Simulation summary

Task: estimate the r2SCAN with semicore states result for an In atom (bonded to 6 O at 2.10 to 2.37 Å) in amorphous ternary oxide containing indium and zinc in a mole ratio of 5 to 1 (defect-free, melt-quenched sample 6) (remark: such values missed their lab check, which had only other elements; a learned potential made the glass).
Answer: ¹¹⁵In NQCC (C_Q) 188 MHz

Task: estimate the LAK on r2SCAN geometries result for an In atom (bonded to 6 O at 2.12 to 2.29 Å) in amorphous In-Ga-Zn oxide (In:Ga:Zn = 3:1:1) (defect-free, quenched sample 5) (remark: such values missed their lab check, which had only other elements; a learned potential made the glass).
Answer: ¹¹⁵In NQCC (C_Q) -131 MHz

Task: estimate the HSE06 on r2SCAN geometries result for an In atom (bonded to 6 O; 2.99 Å from the defect) at interstitial H (charge +1; as a hydroxyl; nearest metals In at 2.7 Å, Zn at 2.7 Å, Zn at 2.8 Å, In at 2.8 Å and In at 2.9 Å) in amorphous indium gallium zinc oxide with an atomic ratio of In:Ga:Zn = 4:1:1 (remark: such values missed their lab check, which had only other elements; a learned potential made the glass).
Answer: ¹¹⁵In NQCC (C_Q) -253 MHz

Q: What does LAK on r2SCAN geometries give for an In atom (bonded to 6 O; 3.65 Å from the defect) at an O vacancy (charge 0; the missing O was bonded to 3 In and 1 Ga; nearest metals Ga at 1.6 Å, In at 2.0 Å, In at 2.3 Å, In at 2.7 Å and Ga at 3.4 Å) in amorphous ternary oxide containing indium and gallium in a mole ratio of 3 to 1 (remark: such values missed their lab check, which had only other elements; a learned potential made the glass; it may ionize in a larger cell)?
A: The ¹¹⁵In NQCC (C_Q) is -177 MHz.

Task: estimate the LAK on r2SCAN geometries result for an In atom (bonded to 6 O; 3.21 Å from the defect) at an O vacancy holding one H (charge -1; as H on metal; the missing O was bonded to 3 In and 1 Zn; nearest metals In at 1.6 Å, In at 2.0 Å, Zn at 2.1 Å, In at 2.7 Å and In at 3.4 Å) in amorphous indium gallium zinc oxide with an atomic ratio of In:Ga:Zn = 5:1:3 (remark: such values missed their lab check, which had only other elements; a learned potential made the glass; it may ionize in a larger cell; metals trap two of the electrons, and in HSE06 such forms are almost never as stable as charge +1).
Answer: ¹¹⁵In NQCC (C_Q) -181 MHz

Q: What does LAK on r2SCAN geometries give for an In atom (bonded to 6 O; 3.83 Å from the defect) at an O vacancy (charge +2; the missing O was bonded to 1 In and 3 Zn; nearest metals Zn at 1.9 Å, Zn at 2.3 Å, Zn at 2.4 Å, In at 2.5 Å and In at 3.3 Å) in amorphous In-Zn oxide (In:Zn = 2:1) (remark: such values missed their lab check, which had only other elements; a learned potential made the glass; the sign means little, as η is near 1)?
A: The ¹¹⁵In NQCC (C_Q) is -290 MHz.

Task: estimate the HSE06 on r2SCAN geometries result for an In atom (bonded to 6 O; 3.18 Å from the defect) at interstitial H (charge +1; as a hydroxyl; nearest metals In at 2.5 Å, In at 2.6 Å, In at 2.8 Å, Ga at 2.8 Å and In at 3.1 Å) in amorphous ternary oxide containing indium and gallium in a mole ratio of 2 to 1 (remark: such values missed their lab check, which had only other elements; a learned potential made the glass).
Answer: ¹¹⁵In NQCC (C_Q) -217 MHz

Task: estimate the HSE06 on r2SCAN geometries result for an In atom (bonded to 5 O; to 6 O without the defect; 2.53 Å from the defect) at an O vacancy (charge +2; the missing O was bonded to 2 In and 2 Ga; nearest metals Ga at 2.2 Å, In at 2.4 Å, In at 2.5 Å, Ga at 3.0 Å and Ga at 3.3 Å) in amorphous indium gallium zinc oxide with an atomic ratio of In:Ga:Zn = 2:3:1 (remark: such values missed their lab check, which had only other elements; a learned potential made the glass).
Answer: ¹¹⁵In NQCC (C_Q) 331 MHz

Q: What does r2SCAN give for an In atom (bonded to 6 O; 3.84 Å from the defect) at an O vacancy holding one H (charge +1; as H on metal; the missing O was bonded to 1 In and 2 Ga; nearest metals Ga at 1.7 Å, Ga at 2.1 Å, In at 2.5 Å, Ga at 3.0 Å and Zn at 3.6 Å) in amorphous indium gallium zinc oxide with an atomic ratio of In:Ga:Zn = 3:2:1 (remark: such values missed their lab check, which had only other elements; a learned potential made the glass)?
A: The ¹¹⁵In NQCC (C_Q) is 125 MHz and the asymmetry parameter η of the electric field gradient tensor is 0.34.

Q: What does r2SCAN with semicore states give for an In atom (bonded to 6 O at 2.10 to 2.36 Å) in amorphous In2O3 (defect-free, melt-quenched sample 5) (remark: such values missed their lab check, which had only other elements; a learned potential made the glass)?
A: The ¹¹⁵In NQCC (C_Q) is 266 MHz.

Task: estimate the r2SCAN result for an In atom (bonded to 5 O; 3.08 Å from the defect) at an O vacancy holding one H (charge -1; as H on metal; the missing O was bonded to 3 Ga; nearest metals Ga at 1.6 Å, Ga at 2.1 Å, Ga at 2.9 Å, In at 3.1 Å and In at 3.4 Å) in amorphous ternary oxide containing indium and gallium in a mole ratio of 1 to 2 (remark: such values missed their lab check, which had only other elements; a learned potential made the glass; metals trap two of the electrons, and in HSE06 such forms are almost never as stable as charge +1; includes a lasting rearrangement of the glass).
Answer: ¹¹⁵In NQCC (C_Q) 189 MHz and asymmetry parameter η of the electric field gradient tensor 0.88

Task: estimate the LAK on r2SCAN geometries result for an In atom (bonded to 6 O at 2.04 to 2.35 Å) in amorphous In-Ga-Zn oxide (In:Ga:Zn = 10:1:1) (defect-free, quenched sample 6) (remark: such values missed their lab check, which had only other elements; a learned potential made the glass; the sign means little, as η is near 1).
Answer: ¹¹⁵In NQCC (C_Q) 264 MHz

Task: estimate the HSE06 on r2SCAN geometries result for an In atom (bonded to 5 O; 3.07 Å from the defect) at interstitial H (charge +1; as a hydroxyl; nearest metals Ga at 2.4 Å, Ga at 2.6 Å, Ga at 2.8 Å, In at 3.1 Å and Zn at 3.1 Å) in amorphous indium gallium zinc oxide with an atomic ratio of In:Ga:Zn = 2:1:1 (remark: such values missed their lab check, which had only other elements; a learned potential made the glass; the sign means little, as η is near 1).
Answer: ¹¹⁵In NQCC (C_Q) -148 MHz

Q: What does LAK on r2SCAN geometries give for an In atom (bonded to 5 O at 2.04 to 2.26 Å) in amorphous indium gallium zinc oxide with an atomic ratio of In:Ga:Zn = 2:1:3 (defect-free, melt-quenched sample 5) (remark: such values missed their lab check, which had only other elements; a learned potential made the glass)?
A: The ¹¹⁵In NQCC (C_Q) is 269 MHz.

Q: What does HSE06 on r2SCAN geometries give for an In atom (bonded to 6 O; 3.78 Å from the defect) at an O vacancy holding one H (charge +1; as H on metal; the missing O was bonded to 2 Ga and 2 Zn; nearest metals Zn at 1.7 Å, Ga at 1.9 Å, Ga at 2.3 Å, Zn at 2.4 Å and Ga at 3.4 Å) in amorphous indium gallium zinc oxide with an atomic ratio of In:Ga:Zn = 1:3:2 (remark: such values missed their lab check, which had only other elements; a learned potential made the glass)?
A: The ¹¹⁵In NQCC (C_Q) is -245 MHz.

Q: What does r2SCAN give for an In atom (bonded to 6 O; 3.80 Å from the defect) at an O vacancy with one H 3.2 Å away (charge -1; as H on metal; the missing O was bonded to 1 In, 1 Ga and 1 Zn; the metals nearest to the vacant site are In at 1.7 Å, In at 2.0 Å, In at 2.3 Å, Zn at 2.3 Å and Zn at 3.7 Å) in amorphous indium gallium zinc oxide with an atomic ratio of In:Ga:Zn = 5:1:6 (remark: such values missed their lab check, which had only other elements; a learned potential made the glass; the structure isn't a minimum in HSE06; metals trap two of the electrons, and in HSE06 such forms are almost never as stable as charge +1; the sign means little, as η is near 1)?
A: The ¹¹⁵In NQCC (C_Q) is 116 MHz and the asymmetry parameter η of the electric field gradient tensor is 0.98.